Task: estimate the PBEsol+U result for monoclinic MgCdZn4O6 (Cm).
Answer: directional harmonic mean hole mass ⟨1/m_h*⟩⁻¹ 0.660 m_0